Calculated properties

We ran r2SCAN on interstitial C in α-quartz SiO2 (space group P3221) (net spin 0 μB at charge +2 and 1 μB at charge +1) (remark: the same atoms are lower as another defect; a lower electronic state was found; one charge is never the lowest (negative U); one vibration describes it poorly; such values missed their lab check) and found that its mean number of phonons emitted (Huang–Rhys factor) on relaxing in charge state +2 from the charge +1 geometry is 54, its effective phonon energy ħΩ in charge state +2, along the +2/+1 configuration coordinate is 57 meV, its mean number of phonons emitted (Huang–Rhys factor) on relaxing in charge state +1 from the charge +2 geometry is 45 and its effective phonon energy ħΩ in charge state +1, along the +2/+1 configuration coordinate is 49 meV.